DFT results

With r2SCAN+rVV10, we obtain for the reaction Mg-O + H2O → Mg-OH + H-O of one molecule with one Mg-O bond in amorphous MgAl2O4 (at one 2.27 Å bond picked for a low transition state, with the attacked Mg bonded to 5 O, and the leaving O to 2 Al and 2 Mg at angles of 86°, 89° and 127° to the bond, with the molecule beside it, before it reacts) (remark: a learned potential made the glass; other bonds change too) a Bader charge of the attacked Mg of 1.69 e, a Bader charge of the leaving O of -1.60 e, a Bader charge of the molecule's O of -1.38 e and a Bader charge of the transferred H of 0.63 e.

Calculations on the reaction Mg-O + HF → Mg-F + H-O of one molecule with one Mg-O bond in vitreous MgSiO₃ (at one 2.35 Å bond picked as typical, with the attacked Mg bonded to 6 O, and the leaving O to 1 Si and 3 Mg at angles of 79°, 113° and 126° to the bond, in the product) with r2SCAN+rVV10 (remark: a learned potential made the glass; other bonds change too; the molecule falls apart with no barrier) yield a Bader charge of the attacked Mg of 1.71 e, a Bader charge of the leaving O of -1.45 e, a Bader charge of the molecule's F of -0.87 e and a Bader charge of the transferred H of 0.63 e.